Simulation summary

DD-PBE0 on HSE06 geometries gives the Mg_Si-B_Si associate in beta-trisilicon tetranitride (P6_3/m) (charge -2, spin 1/2, about Cs symmetry, nucleus: Si with 4 N at 1.73 to 1.77 Å, 3.19 Å from the atom with the most spin, mean of 2 alike) a spin-up minus spin-down electron count in the atom's Voronoi cell of 0.000 electrons.
PBEsol gives the band of the symmetric Si-C stretch of CH3 bonded to Si (mixed with the Al-N stretch of NH bonded to Al and Si; Si-N stretch of NH bonded to Al and Si; the lower in wavenumber of 2 such; one mode per cell) at the reacting site after the step N-H* + SiMe3(NMe2) → N-SiMe3* + HNMe2 on AlN(10-10), with one NH2 on each top Al and one H on each top N (0.9 nm² cell) (remark: the product may have lower forms) a mean internuclear distance r of the bonds taking part in the stretch of 1.884 Å.
PBEsol on HSE06 geometries gives the Y_Hf-N_O associate in monoclinic hafnium(IV) oxide (charge -1, spin 1/2, on the O site with 4 Hf at a mean 2.20 Å, about C1 symmetry, nucleus: Y with 6 O at 2.14 to 2.32 Å and 1 N at 2.45 Å, part of the defect, 2.45 Å from the atom with the most spin) (remark: this charge is never the stable one; the isotropic part lacks core polarization) an isotropic HFCC of ⁸⁹Y of -9.61 MHz and an axial component b of the ⁸⁹Y hyperfine tensor (where A∥ = a + 2b) of -5.78 MHz.
r2SCAN gives an O vacancy near the interface of Al2O3 on cation-terminated In0.5Ga0.5As(001) (2.0 Å into the amorphous Al2O3 from interface 1, the upper cation-terminated (001) face of In0.5Ga0.5As against Al2O3, total charge 0, reaction: the O vacancy + H2 → 2 H on its cations) (remark: one path at one site in one model; only H's modes are counted; not checked against measurements) a forward-barrier shift from zero-point motion with hydrogen of 0.026 eV, a ZPE correction to the forward barrier (D) of 0.018 eV, a ZPE correction to the reverse activation energy (H) of -0.044 eV, a change in reverse barrier height due to zero-point energy, D case of -0.031 eV, a reaction ZPE change, products minus reactants, with ¹H of 0.069 eV and a ZPE(final state) − ZPE(initial state), D isotope of 0.049 eV.
PBEsol on rescaled r2SCAN geometries predicts that cleavage fracture on a (100) plane decorated with Si_N substitutional defects in cubic TiN (titanium(III) nitride) (Fm-3m) (Si at 2.79 atoms per nm² = 1 per 4 primitive cells of the plane, no net charge, fracture between atomic planes spaced 2.12 Å, Ti+N-terminated on both sides) (remark: not checked against measurements) has a relaxed ΔW_sep per Si atom (bulk-to-surface E_seg, negative if embrittling) of -3.99 eV, a relative change in relaxed cleavage energy compared with the pristine crystal of -60.8 % and a relaxed W_sep (total for the two surfaces) of 1.168 J/m².
HSE06 on r2SCAN geometries predicts that a Zn atom (bonded to 3 O; 3.08 Å from the defect) at interstitial H (charge +1; as a hydroxyl; nearest metals Zn at 2.4 Å, Zn at 2.4 Å, In at 2.5 Å, In at 2.6 Å and In at 2.7 Å) in amorphous In-Ga-Zn oxide (In:Ga:Zn = 2:1:3) (remark: such values missed their lab check; a learned potential made the glass) has a nuclear quadrupole coupling constant C_Q of ⁶⁷Zn of 48.9 MHz.
transition-state theory on RPBE//r2SCAN+rVV10 predicts that the reaction O-H* + BCl3 + H2O → O-BCl2* + HCl + H2O (first ligand exchange) on α-cristobalite SiO2(101) surface with 4.9 single silanol groups/nm² (simulation cell of area 1.63 nm²) (remark: r2SCAN+rVV10 missed its lab check on barriers) has a log₁₀ of the barrier-crossing rate constant (s⁻¹) from an intermediate at 100 °C of 11.0, a log₁₀ of the barrier-crossing rate constant (s⁻¹) from an intermediate at 200 °C of 11.6 and a log₁₀ of the barrier-crossing rate constant (s⁻¹) from an intermediate at 300 °C of 12.1.
a mean-field microkinetic model on r2SCAN+rVV10//rev-vdW-DF2 (worse than guessing on published processes) predicts that a three-step thermal ALD cycle Ru(cymene)(chd) → O3 → H2 depositing Ru on Ru(10-11) (doses: 10 Pa for 2 s then 100 Pa for 10 s then 100 Pa for 10 s, with 5 s purges, chd: 1,3-cyclohexadiene, cymene: p-cymene) (remark: this model missed its lab check; the model has no sink for the precursor's carbon, so any that stays limits growth; saturation is unsure, as dense layers rebuild the surface; the window has gaps) has an ALD window lower temperature limit, 50–400 °C scan of 100 °C.
r2SCAN predicts that interstitial F at the coincidence interface of C54 TiSi2(001) with N-terminated wurtzite AlN(000-1) (one solute atom per 0.79 nm², matched at 4:9 surface cells, rotated by 0.1°, AlN strained by 2.5% and 1.9%, with a the shortest axis and c the longest) (remark: not checked against measurements; an idealized interface, with no sites tried inside the AlN; the fracture surfaces are metastable; a lower, rearranged form on a fracture surface isn't counted; the conductor would break within itself first) has an E_seg^FS, interstitial solute from bulk TiSi2 to the TiSi2 fracture surface (negative = bound) of -5.38 eV.
r2SCAN with a full core hole predicts that an O atom (of a hydroxyl; neighbours In at 2.19 Å (which has 6 O), In at 2.34 Å (6 O), In at 2.49 Å (6 O); H at 0.979 Å; 0.98 Å from the defect) at interstitial H (charge +1; as a hydroxyl; nearest metals In at 2.5 Å, In at 2.7 Å, In at 2.7 Å, In at 2.8 Å and In at 2.9 Å) in amorphous indium gallium oxide with an atomic In:Ga ratio of 2:1 (1 eV broadening applied, energy calibrant: measured ZnO peak) (remark: such values missed their lab check; a learned potential made the glass) has an O K-edge absorption threshold (taken at a cross-section of 0.25 Mb) of 532.76 eV, an intensity-weighted mean energy of the O K-edge absorption (528–548 eV) of 539.16 eV, a location of the 1st of 3 maxima in the O K-edge absorption cross-section of 534.3 eV, an energy of the 2nd of 3 maxima in the oxygen K-edge X-ray absorption spectrum of 536.3 eV and an O K-edge XANES peak position (peak 3 of 3) of 538.5 eV.
r2SCAN on HSE06 geometries predicts that the N_O-Cu_Zn associate in wurtzite zinc monoxide (P6_3mc) (charge +3, spin 1/2, about Cs symmetry, nucleus: O with 1 N at 1.25 Å, 1.25 Å from the atom with the most spin) (remark: may be spin-contaminated) has a ¹⁷O CQ of -7.32 MHz and a spin-up minus spin-down electron count in the atom's Voronoi cell of 0.333 electrons.
PBEsol on HSE06 geometries gives the Hf_Al-Hf_Al associate in alpha-aluminum(III) oxide (R-3c) (charge -1, spin 1/2, about Ci symmetry, nucleus: Al with 6 O at 1.74 to 2.05 Å, 3.34 Å from the atom with the most spin, mean of 2 alike) a ²⁷Al CQ of -9.66 MHz and a spin-up minus spin-down electron count in the atom's Voronoi cell of 0.004 electrons.